PBE predicts that 3C-SiC in F-43m has a calculated E<sub>g</sub> of 1.37 eV. In experiments on it, the band gap is 2.3 eV (3C, indirect).